Calculations on CaMgFe4O6 [C2/m] with HSE06 (remark: doubtful: the cell and its end members may not have kept one structure) yield an energy of mixing from MgFe2O3 and CaFe2O3 in the Immm structure of -8.828 meV/atom.